DFT results

Compound & Symmetry & Functional & Titanium 3d occupation number per atom & DOS-weighted average of E − E$_{F}$ over occupied Ti 3d states [eV] & Copper 3d occupation number per atom & DOS-weighted average of E − E$_{F}$ over occupied Cu 3d states [eV] & Aluminum 3p occupation number per atom & DOS-weighted average of E − E$_{F}$ over occupied Al 3p states [eV] \\
\hline
Ti$_{2}$Cu$_{3}$Al$_{3}$ & #47 & r²SCAN & 3.1 & -1.54 & 9.7 & -3.22 & 2.5 & -3.29 \\